Formula  Case  Theory  Remark  PE gain (t = 1.2 fs) [eV]  PE gain (t = 7.1 fs) [eV]  PE gain (t = 13 fs) [eV]  PE gain (t = 18.9 fs) [eV]  PE gain (t = 24.9 fs) [eV]  PE gain (t = 30.8 fs) [eV]
fluorinated monoclinic HfO2(-111), with 18.3 F per nm², after adding 3.1 HF per nm²  one impact of a neutral 25 eV Ar atom, incident along the normal, on a line that passes 1.60 Å from F 2.5 Å below the top and 0.76 Å from F 3.6 Å below the top, slab at 0 K, depths below the host's highest atom, negative above it  r2SCAN molecular dynamics  the total energy wasn't well conserved; one trajectory, not a mean  -0.02  0.00  0.10  0.23  0.25  0.53